1. ScOBr, neutral vacancy on the Br sublattice in a sheet, 24 atoms/cell: DFT (r2SCAN) (remark: doubtful) electron affinity 3.76 eV
2. NbRhPt3, (001) film, about 8 Å thick ({110} on the underlying tetragonal axes), with V for the outermost Nb: hybrid DFT (HSE06) work function 5.07 eV